First-principles data

B2GP-PLYP-D3(BJ)//ωB97X-D3(BJ) predicts that the gas-phase dissociative ionization e⁻ + ZnH(tBu) → ZnH⁺ + tBu + 2 e⁻ (remark: not checked against measurements) has an Eth (thermochemical, 0 K) of 10.40 eV.
rev-vdW-DF2 gives cyclo-CH₂CHCHCHCHCH adsorbed on Co(0001) (remark: this method missed its lab check) a formation energy referenced to gas-phase CH₄ and H₂ of 4.81 eV.